## trigonal Ti2CN (space group #164), P-3m1 configuration, 100% heteroatomic pairs
PET-OMat-S (machine-learned potential) results
total energy with respect to the P-3m1 configuration with 33% unlike-atom pairs: -5.596 meV per atom

## trigonal MgSr2Te3 (space group #164), P3m1 configuration, 17% heteroatomic pairs
LDA results
remark: doubtful: it includes the strain energy of another functional's geometry
total energy with respect to the P-3m1 configuration with 33% unlike-atom pairs: 3.949 meV per atom

## trigonal Sn3SeTe2 (space group #156), P3m1 configuration, 33% heteroatomic pairs
RPA@r2SCAN results
remark: doubtful: it includes the strain energy of another functional's geometry
total energy with respect to the P-3m1 configuration with 33% unlike-atom pairs: -0.306 meV per atom

## trigonal PbBa2S3 (space group #164), P3m1 configuration, 33% heteroatomic pairs
PBEsol results
total energy with respect to the P-3m1 configuration with 33% unlike-atom pairs: 0.000 meV per atom

## trigonal Ba3OS2 (space group #164), P-3m1 configuration, 17% heteroatomic pairs
LDA (VWN) results
remark: doubtful: it includes the strain energy of another functional's geometry
total energy with respect to the P-3m1 configuration with 33% unlike-atom pairs: -0.846 meV per atom

## trigonal Al3SbAs2 (space group #164), P3m1 configuration, 33% heteroatomic pairs
HSE06 results
remark: doubtful: it includes the strain energy of another functional's geometry
total energy with respect to the P-3m1 configuration with 33% unlike-atom pairs: 0.864 meV per atom

## trigonal Sn2BaTe3 (space group #164), P3m1 configuration, 17% heteroatomic pairs
PET-OMAD-S (machine-learned potential) results
total energy with respect to the P-3m1 configuration with 33% unlike-atom pairs: -15.48 meV per atom

## trigonal Y2SrS3 (space group #164), P3m1 configuration, 33% heteroatomic pairs
WC results
remark: doubtful: it includes the strain energy of another functional's geometry
total energy with respect to the P-3m1 configuration with 33% unlike-atom pairs: 3.019 meV per atom

## trigonal Y3As2Bi (space group #164), P3m1 configuration, 17% heteroatomic pairs
HSE06 results
remark: doubtful: it includes the strain energy of another functional's geometry
total energy with respect to the P-3m1 configuration with 33% unlike-atom pairs: -3.325 meV per atom

## trigonal Pb3S2Te (space group #164), P-3m1 configuration, 17% heteroatomic pairs
HSE06 results
total energy with respect to the P-3m1 configuration with 33% unlike-atom pairs: 0.657 meV per atom

## Sn3S2Se4 (space group P3m1)
HSEsol results
remark: doubtful: it includes the strain energy of another functional's geometry
total energy with respect to the P-3m1 configuration with 33% unlike-atom pairs: -0.248 meV per atom

## trigonal In3AsSb2 (space group #164), P-3m1 configuration, 17% heteroatomic pairs
HSE06 results
remark: doubtful: it includes the strain energy of another functional's geometry
total energy with respect to the P-3m1 configuration with 33% unlike-atom pairs: -1.141 meV per atom